Simulation summary

Crystal  Symmetry  Theory  Remark  Energy of mixing from Cd6Te5Se and Zn6Te5Se in the Cm structure [meV/atom]
Zn4Cd2Te5Se  Cm  BLYP  doubtful: it includes the strain energy of another functional's geometry  11.47